NaCl-type LaO; r²SCAN+rVV10; magnetization M: 0.00 Bohr magnetons per atom